Nb₅In in P4/mmm, #123 by optB88-vdW (remark: without LO-TO splitting) -> highest Γ-point phonon frequency 219 cm-1
Sr₂ThLi₂Te₅ in C2/m, #12 by GGA-PBEsol (remark: without LO-TO splitting) -> highest Γ-point phonon frequency 355 cm-1
ordered MgS₀.₈Te₀.₂ in I4̄m2, #119 by HSE (remark: without LO-TO splitting) -> highest Γ-point phonon frequency 390 cm-1
Mg4CdS5 in I-4m2 by r²SCAN (remark: without LO-TO splitting) -> highest Γ-point phonon frequency 409 cm-1